Calculated properties

bare Cu(111), RuO4 adsorbed on a full inhibitor layer of acetic acid (bound by AcOH → C2H3O2* + ½ H2; 6.7 per nm²), less one molecule per cell,, 1.48 nm² cell, gas at 10 Pa | transition-state theory on rev-vdW-DF2//r2SCAN+rVV10 (remark: not checked against measurements; the inhibitors move aside, over an unknown barrier; with estimated vibrations) | log10 of the equilibrium fractional coverage by the intact molecule, ignoring reactions (250 °C) 0.0
C4H8NO4(1+) (solvent: water), singlet, protonated at amine N and carboxyl O ×2; ligand, in any protonation state: L-aspartate | ωB97M-V/SMD//B3LYP-D4 with no outer waters | HOMO energy -11.082 eV | LUMO energy (may be a diffuse state) 0.761 eV | continuum solvation energy -328.2 kJ/mol | dipole moment (about the center of mass) 8.13 D
an extra Li atom in amorphous SiO2 with one OH group to six Si, charge +1, Fermi level at mid-gap, mean over cells' lowest sites | HSE06 on r2SCAN geometries (remark: not checked against measurements; the glass is a bond-switching model) | solution energy (against a free Li atom) -3.97 eV
titanium disilicide (TiSi2) (space group Fddd), C54 structure, axes b < a < c, in uniaxial strain normal to (001), lateral lattice held | DFT-r2SCAN | volume change (at 1.2% tensile strain) 1.2 % | volume change (at 3% tensile strain) 3.0 % | volume change (at 6% tensile strain) 6.0 % | volume change (at 9% tensile strain) 9.0 %
a 4-atom Ti cluster on Si(111), with one CH3 on each top Si atom | r2SCAN+rVV10 (remark: this method missed its lab check; reactions weren't searched for, so a lower one may exist) | energy of a form that breaks surface bonds, relative to the lowest intact form -6.05 eV
gas-phase electron-impact dissociative ionization e + SbF2 → SbF⁺ + F + 2e | B2GP-PLYP-D3(BJ)//ωB97X-D3(BJ) (remark: not checked against measurements) | thermochemical threshold energy at 0 K 13.05 eV
indium zinc oxide (amorphous, 1 In per 2 Zn), In atom (bonded to 6 O; 3.93 Å from the defect) at an O vacancy holding one H (charge -1; as H on metal; the missing O was bonded to 1 In and 3 Zn; nearest metals In at 1.9 Å, Zn at 1.9 Å, Zn at 2.3 Å, Zn at 2.4 Å and Zn at 3.6 Å) | DFT-r2SCAN (remark: not checked against measurements; a learned potential made the glass; it may ionize in a larger cell; metals trap two of the electrons, and in HSE06 such forms are almost never as stable as charge +1; without the cell's charged background, about 0.2 eV higher per unit of positive charge; with the core hole its sign may differ) | initial-state In 1s binding-energy shift (relative to its element's mean in the defect-free film) 0.18 eV | initial-state In 1s binding-energy shift (relative to the same atom without the defect) 0.18 eV
SiO2 on the {0001} faces of 4H-SiC, O atom (bonded to 2 Si at 1.61 Å with an angle of 160°; 3.1 Å from the defect's centre; 4.1 Å into the amorphous SiO2 from the interface at the Si face (0001) of 4H-SiC) at a C dangling bond (backed by three Si, a C adatom over a second-layer C) with added F (charge 0; 1.1 Å into the amorphous SiO2 from the interface at the Si face (0001) of 4H-SiC) in a stack | PBEsol ΔSCF on HSE06 geometries (remark: atoms' shifts narrowly missed their lab check; one small model of the interface) | core-level O 1s binding-energy shift (relative to the same atom without the defect) -0.19 eV | initial-state part of the O 1s shift (relative to the same atom without the defect) -0.25 eV | final-state (screening) part of the O 1s shift (relative to the same atom without the defect) 0.06 eV